DFT results

At the r2SCAN level, Y2AlSi2 in Immm shows a formation energy from the elements of -0.77 eV/atom.
According to r2SCAN+rVV10, SnMo2O7 in P21/c has a formation energy from the elements of -2.05 eV/atom.
At the r2SCAN level, HfFeSi3 in P63/mmc shows a formation energy from the elements of -0.11 eV/atom.
According to r2SCAN, CaZnSn2 in P4/nmm has a formation energy from the elements of -0.33 eV/atom.
At the r2SCAN level, HfZn5 in F-43m (spin-restricted) shows a formation energy from the elements of 0.02 eV/atom.
According to r2SCAN+rVV10, Mg5Se3 in P4/mmm has a formation energy from the elements of -0.75 eV/atom.
At the r2SCAN level, Sr2YAlO5 in P21/c shows a formation energy from the elements of -3.38 eV/atom.
At the HSE06 level, Ba2Mn2O5 in C2 shows a formation energy from the elements of -2.33 eV/atom.